Calculated properties

NbMnIn (P63/mmc, No. 194) by HISS (remark: doubtful) → degree of spin polarisation around E_F 6.58 %
Ru3Pt2NiAl2 (P4/mmm, No. 123), +1.8% shear strain between [001] and [110] by WC → average DOS within approximately ±0.2 eV of the Fermi level 0.953 states/eV per atom
MnCu2TeO6 (R3, No. 146) by MACE-MPA-0 (machine-learned potential) → K_0 147 GPa
RbBeAs (P63/mmc, No. 194) by mBEEF → computed energy gap 1.31 eV
Pt4Zn3Al (I4/mmm, No. 139) by SevenNet-0 (machine-learned potential) → lowest Γ-point phonon frequency excluding acoustic modes (imaginary reported as negative) 54.31 cm^-1
Sr4MgZn3Ge4 (Pmm2, No. 25) by PET-OMat-S (machine-learned potential) → energy relative to the Imm2 ordering 0.944 meV atom⁻¹
Cr3Ni5 (Cmmm, No. 65) by MEAM (force field) → isotropic shear modulus μ (Hill approximation) 70.45 GPa, Young's modulus (Voigt–Reuss–Hill average) 187.9 GPa, Voigt-Reuss-Hill Poisson ratio ν_VRH 0.334, polycrystalline P-wave velocity 5.837 km s⁻¹, transverse elastic wave velocity in the polycrystal 2.917 km s⁻¹, Debye temperature from elastic constants 434.6 K
InCuS2 (R-3m, No. 166) by MACE-MPA-0+D3(BJ) (machine-learned potential) → lowest Γ-point phonon frequency excluding acoustic modes (imaginary reported as negative) 75.10 cm^-1
MnCoZn4 (Immm) by HSE06 → computed energy gap 0.00 eV
ScSbTe (P4/nmm, No. 129) by r2SCAN+SOC → V/N 25.5 Å³/atom
IrPbTe4 (P2/m) by rVV10 → K_0 49 GPa
Mg2Hg4SSe5 (P3m1, No. 156), -1% biaxial strain in the (0001) plane by ωB97X → computed minimum direct band gap 4.487 eV
MgTiZn (P4/nmm) by TM → average DOS within approximately ±0.2 eV of the Fermi level 0.644 states/eV per atom
CdN3 (P21/c) by r2SCAN+D3(BJ) → computed energy gap 1.54 eV
Ag3P11 (Cm, No. 8) by r2SCAN → computed minimum direct band gap 1.405 eV
NbCu2 (Immm, No. 71) by WC (remark: without LO-TO splitting) → highest-frequency Γ mode without LO–TO splitting 235 cm^-1
Ba3Sc2HfO9 (P-3m1), -1% biaxial strain in the (0001) plane by vdW-DF-cx → average DOS within approximately ±0.4 eV of the Fermi level 0.785 states/eV per atom, strain-induced change in total energy 2.160 meV atom⁻¹, average of the two in-plane principal stresses (tension taken as positive) -2.459 GPa
La2NiSnO6 (P4/mmm, No. 123), at 3 GPa by PBEsol → net magnetic moment μ 0.05 μB/atom
ZnLuAlSeTe3 (P1, No. 1) by MACE-MPA-0 (machine-learned potential) → V/N 33.1 Å³/atom
Na2MoF6 (P-31m, No. 162) by r2SCAN (remark: doubtful) → V/N 13.2 Å³/atom
C2HgN2 (I-42d, No. 122), +4.5% shear strain between [110] and [001] by r2SCAN+D3(BJ) → effective mass of electrons 1.22 m_0
Pd4Ag2Hg (Immm, No. 71) by r2SCAN-L → average DOS within approximately ±0.2 eV of the Fermi level 0.640 states/eV per atom
BeHgZn3Se5 (C2, No. 5), Imm2 order with 20% unlike pairs by r2SCAN → V/N 22.8 Å³/atom
Y5Mo2O12 (C2/m), -1.5% uniaxial strain along [100] by r2SCAN → net magnetic moment μ 0.05 μB/atom